{"formula": "V3C", "sg": "Cmcm", "xc": "r2SCAN+SOC", "density of states within about 0.4 eV of the Fermi energy [states/eV per atom]": 0.523}
{"formula": "CsCl-type osmium monosilicide", "case": "Cu(Os) defect, 1 in 16", "xc": "r²SCAN", "density of states within about 0.4 eV of the Fermi energy [states/eV per atom]": 0.195}
{"formula": "PdPtZr6", "sg": "Pm-3", "case": "Hf(Zr) defect, 1 in 24", "xc": "PBEsol", "density of states within about 0.4 eV of the Fermi energy [states/eV per atom]": 1.107}
{"formula": "Ni5SiAs", "sg": "P4/mmm", "case": "Ge(As) defect, 1 in 4", "xc": "rVV10", "density of states within about 0.4 eV of the Fermi energy [states/eV per atom]": 0.480}
{"formula": "Pd3RhAs8", "sg": "R-3", "case": "In(Pd) defect, 1 in 6", "xc": "r²SCAN", "density of states within about 0.4 eV of the Fermi energy [states/eV per atom]": 0.330}
{"formula": "Cu4RbSe3", "sg": "P4/mmm", "case": "Zn(Cu) defect, 1 in 16", "xc": "r²SCAN", "density of states within about 0.4 eV of the Fermi energy [states/eV per atom]": 0.406}
{"formula": "ordered Ni7Ga0.5Al0.5", "sg": "P4/mmm", "case": "neutral Al(Ni) defect (site 2 of 5), 32-atom cell", "xc": "r²SCAN", "density of states within about 0.4 eV of the Fermi energy [states/eV per atom]": 0.872, "spin polarization around the Fermi energy [%]": -64.11, "maximum local spin moment [μ_B]": 0.916}
{"formula": "Co3V", "sg": "Pm-3m", "case": "W(V) defect, 1 in 8", "xc": "r2SCAN+SOC", "density of states within about 0.4 eV of the Fermi energy [states/eV per atom]": 0.786}
{"formula": "In4CuPd", "sg": "I422", "case": "Au(Pd) defect, 12.5% Au", "xc": "r²SCAN", "density of states within about 0.4 eV of the Fermi energy [states/eV per atom]": 0.386}
{"formula": "Hf6PtBi", "sg": "Pm-3", "case": "Pd substituting for Pt, 1 in 4", "xc": "HSE06", "density of states within about 0.4 eV of the Fermi energy [states/eV per atom]": 0.607}
{"formula": "GaIr2Ca2Si", "sg": "P4mm", "xc": "HSE06", "density of states within about 0.4 eV of the Fermi energy [states/eV per atom]": 0.330}
{"formula": "MoSi2-type AlAu2", "sg": "I4/mmm", "case": "Mg(Al) defect, 1 in 9", "xc": "HSE06", "density of states within about 0.4 eV of the Fermi energy [states/eV per atom]": 0.209}
{"formula": "Si2CGe", "sg": "Pmc21", "xc": "WC", "density of states within about 0.4 eV of the Fermi energy [states/eV per atom]": 0.097}
{"formula": "ordered AlAs0.5Sb0.5", "sg": "Cm", "case": "Se(Sb) defect (site 1 of 3), 1 in 8", "xc": "PBEsol", "density of states within about 0.4 eV of the Fermi energy [states/eV per atom]": 0.299}
{"formula": "Cu7Ag3", "sg": "R-3m", "case": "Mg(Ag) defect (next to 9 Ag and 3 Cu), 16.7% Mg", "xc": "GAM", "density of states within about 0.4 eV of the Fermi energy [states/eV per atom]": 0.280}
{"formula": "Ca6NiSb2", "sg": "P-62m", "case": "As substituting for Sb, 1 in 12", "xc": "SOGGA", "density of states within about 0.4 eV of the Fermi energy [states/eV per atom]": 0.605}
{"formula": "AlTaTiN", "sg": "P-6m2", "xc": "r2SCAN+SOC", "density of states within about 0.4 eV of the Fermi energy [states/eV per atom]": 0.415}
{"formula": "Al4PdSi", "sg": "I41/amd", "xc": "PBEsol", "density of states within about 0.4 eV of the Fermi energy [states/eV per atom]": 0.279}
{"formula": "Zr5Se2S2", "sg": "C2/m", "xc": "SOGGA11", "density of states within about 0.4 eV of the Fermi energy [states/eV per atom]": 0.638}
{"formula": "In4Ba9N", "sg": "P-1", "case": "neutral V(Ba) defect (3-fold site), 28-atom cell", "xc": "PBEsol", "density of states within about 0.4 eV of the Fermi energy [states/eV per atom]": 1.020}
{"formula": "CuIr4Y2P3", "sg": "P-4m2", "case": "Te(P) defect (4-fold site), 1 in 12", "xc": "r2SCAN+SOC", "remark": "doubtful: the average over energy may be far from the value at the Fermi level itself, and can even change the other way", "density of states within about 0.4 eV of the Fermi energy [states/eV per atom]": 0.352}
{"formula": "Sn6Ge5Si", "sg": "P3m1", "case": "Sb(Sn) defect (site 4 of 6), 1 in 24", "xc": "r2SCAN+D3(BJ)", "density of states within about 0.4 eV of the Fermi energy [states/eV per atom]": 0.174}
{"formula": "ZnAgPd2", "sg": "P4/mmm", "case": "Ga(Zn) defect, 12.5% Ga", "xc": "r²SCAN", "density of states within about 0.4 eV of the Fermi energy [states/eV per atom]": 0.240}
{"formula": "NiCo7Fe8", "sg": "Fmmm", "case": "Ru(Co) defect (site 1 of 4), 1 in 14", "xc": "r2SCAN+rVV10", "density of states within about 0.4 eV of the Fermi energy [states/eV per atom]": 0.568, "spin polarization around the Fermi energy [%]": -50.90, "net spin magnetisation per cell [μ_B]": 74.93, "maximum local spin moment [μ_B]": 3.124}